Calculated properties

ScHf4N5 (I4/m) was studied in r2SCAN, where its ΔE_NH* (r2SCAN) equals -0.32 eV.